Simulation summary

RuTi3 (space group Pm-3n) was studied in TPSS, where its average DOS within approximately ±0.2 eV of the Fermi level equals 1.456 states/eV per atom.
NbTaP2O10 (space group Amm2) was studied in HISS, where its conduction-band effective mass equals 2.09 m₀.
Within PBEsol, AgCo3Ca2 (space group R-3m) is found to have a wavenumber of the lowest-lying optical phonon at the Brillouin zone centre (negative if imaginary) of 118.5 cm⁻¹.
Within r2SCAN+rVV10, WTa7 (space group Cmmm) is found to have an average volume per atom of 17.6 Å³ per atom.